{"compound": "ordered Na2Sn0.5Ge0.5BrCl3", "space_group": "Cm", "method": "G0W0 with spin-orbit coupling", "calculated bandgap energy [eV]": 3.47}
{"compound": "Al3LuS6", "space_group": "R3", "method": "r2SCAN", "calculated bandgap energy [eV]": 2.66}
{"compound": "Be2ZnSe3", "space_group": "P3m1", "method": "DD-RSH-CAM with spin-orbit coupling", "calculated bandgap energy [eV]": 3.51}
{"compound": "LuGdO3", "space_group": "R-3", "method": "HSE06", "calculated bandgap energy [eV]": 5.71}